First-principles data

r2SCAN on r2SCAN+rVV10 geometries run on pristine molybdenum (110) substrate, surface Mo atom (bonded to 10 Mo, and to O of the adsorbate; level with the adsorbate-free surface's top heavy atom; one of 2 alike) beside intact adsorbed AlMe2(OiPr), coverage 0.89 × 10¹⁴ cm⁻² (remark: at best metastable, as a reacted form is lower) finished: ground-state Bader charge of Mo = 0.20 e, Mo Bader charge (core-hole state, incl. hole charge) = -0.23 e, max–min spread in initial-state Mo 3d5/2 chemical shifts among like atoms = 0.08 eV